Computed values

We ran DFT-LDA on Cu2AgVTe4 (space group P-42m) (remark: doubtful: the cell and its end members may not have kept one structure) and found that its energy of mixing ΔE_mix (reference states: Cu3VTe4 and Ag3VTe4, both in space group P-43m) is -5.005 meV/atom.